[HISS] Ca4NSbTe (Cmcm): calculated bandgap energy = 1.7 eV